{"formula": "RhSeF", "sg": "No. 156", "case": "temperature: 600 K", "xc": "r2SCAN+rVV10", "phonon frequency below which 50% of the heat is carried for a grain size of 100 nm [cm^-1]": 87, "phonon frequency below which 90% of the heat is carried for a grain size of 100 nm [cm^-1]": 139}
{"formula": "Be₂PN₃", "sg": "No. 36", "case": "temperature: 300 K", "xc": "r2SCAN", "phonon frequency below which 50% of the heat is carried for a grain size of 100 nm [cm^-1]": 280, "phonon frequency below which 90% of the heat is carried for a grain size of 100 nm [cm^-1]": 524}
{"formula": "lanthanum yttrium sulfide (La₃YS₆)", "sg": "No. 148", "case": "temperature: 300 K", "xc": "r2SCAN+rVV10", "phonon frequency below which 50% of the heat is carried for a grain size of 100 nm [cm^-1]": 51, "phonon frequency below which 90% of the heat is carried for a grain size of 100 nm [cm^-1]": 117}
{"formula": "CoAs2", "sg": "P21/c", "case": "at 300 K", "xc": "r2SCAN", "phonon frequency below which 50% of the heat is carried for a grain size of 100 nm [cm^-1]": 120, "phonon frequency below which 90% of the heat is carried for a grain size of 100 nm [cm^-1]": 219}